## InAl5Sb6 (Pm)
DFT-PBEsol results
min. Sb–1NN distance: 2.646 Å
d_max from Sb to its first coordination shell: 2.804 Å